Task: estimate the PBEsol result for Al$_4$PAsSb$_2$ (space group I$\bar{4}$2m).
Answer: E$_{form}$ -0.26 eV/atom